1. Ga2AlSbAs2 [#44]: MACE-MPA-0+D3(BJ) (machine-learned potential) atomic volume 24.7 Å³ per atom
2. ZnCdSSe [#6]: PBE harmonic mean of the directional hole effective masses 0.245 m_e